Simulation summary

| formula | symmetry | case | theory | remark | result | measured |
|---|---|---|---|---|---|---|
| AgCd2GaS4 | No. 31 | (001)-plane biaxial strain: -1.5% | GLLB-SC | - | hole mass (harmonic mean over directions) 0.550 m_e | - |
| Na2TlPSe4 | No. 121 | - | GGA-PBEsol | doubtful | hole mass (harmonic mean over directions) 1.030 m_e | - |
| Pb2CdI6 | P-31m | - | r²SCAN+rVV10 | - | hole mass (harmonic mean over directions) 0.686 m_e | - |
| C4H6Cl10Si4 | No. 2 | - | HLE17 | - | hole mass (harmonic mean over directions) 2.740 m_e | - |
| Nb2MoO8 | Cmm2 | +3% biaxial strain in the (001) plane | SCAN | - | hole mass (harmonic mean over directions) 2.396 m_e | - |
| C14H12N2O4 | No. 2 | +1.6% equibiaxial strain in (001), other strain components zero | r²SCAN+rVV10 | doubtful | hole mass (harmonic mean over directions) 3.700 m_e | - |
| Li2GeTe3 | No. 8 | ordered, space group Cm | HSE12 | - | hole mass (harmonic mean over directions) 0.264 m_e | - |
| Pb2Sn2MgCdS6 | No. 5 | - | TASK | - | hole mass (harmonic mean over directions) 0.355 m_e | - |
| Hg2Mg5S4Se3 | No. 160 | - | GGA-PBEsol | - | hole mass (harmonic mean over directions) 0.233 m_e | - |
| thallium manganese fluoride | No. 221 | under uniaxial strain of +2% in the [001] direction, other dimensions fixed | mBJ | doubtful | hole mass (harmonic mean over directions) 5.115 m_e | - |
| BaSr2Bi2O6 | No. 139 | - | r²SCAN | - | hole mass (harmonic mean over directions) 0.281 m_e | - |
| bismuth antimonate | No. 141 | - | MS0 | - | hole mass (harmonic mean over directions) 0.682 m_e | - |
| In2GaAlN4 | No. 44 | (001)-plane biaxial strain: -1% | PBEsol+D3 | - | hole mass (harmonic mean over directions) 0.687 m_e | - |
| C5FeO5 | No. 15 | (100)-plane biaxial strain: +2.4% | r²SCAN+D3(BJ) | doubtful | hole mass (harmonic mean over directions) 6.915 m_e | - |
| Pb2Mg5S4Se3 | No. 160 | - | r²SCAN | - | hole mass (harmonic mean over directions) 1.936 m_e | - |
| CSe2 | P42/mnm | at 1.5 GPa | HLE17 | doubtful | hole mass (harmonic mean over directions) 0.825 m_e | - |
| BaSrHf2O6 | P4/mmm | - | MS2 | doubtful | hole mass (harmonic mean over directions) 1.243 m_e | - |
| ZnS | P3m1 | -2% biaxial strain in the (10-10) plane | GGA-PBEsol | - | hole mass (harmonic mean over directions) 0.384 m_e; energy relative to the unstrained cell 7.335 meV/atom; mean in-plane stress, positive in tension -2.841 GPa | unstrained ZnS (phase not stated): hole mass 0.58 m_e (300 K, zincblende and wurtzite not distinguished) |
| SrNb6O16 | No. 38 | - | r²SCAN | - | hole mass (harmonic mean over directions) 2.533 m_e | - |
| Li2MnCl4 | No. 82 | - | r²SCAN | doubtful | hole mass (harmonic mean over directions) 3.313 m_e | - |
| Ca2ScO3F | No. 129 | - | GGA-PBEsol | doubtful | hole mass (harmonic mean over directions) 1.709 m_e | - |
| Ba2PbGe2O7 | No. 139 | under 10 GPa pressure | r²SCAN | - | hole mass (harmonic mean over directions) 1.152 m_e | - |
| Li4Ba2SrCaP4 | No. 12 | [100] axis strained uniaxially by -1.5% | GGA-PBEsol | - | hole mass (harmonic mean over directions) 0.222 m_e; energy relative to the unstrained cell 0.906 meV/atom; uniaxial stress, positive in tension -0.823 GPa | - |
| Ca2Zr2S3O3 | Fmm2 | - | GAM | doubtful | hole mass (harmonic mean over directions) 0.830 m_e | - |